First-principles data

Task: estimate the r2SCAN meta-GGA result for Si: the Si(001) surface with 1 Cl, 1 P, 1 Si and 2 H added, structure 012ee7.
Answer: E − E_initial -0.38 eV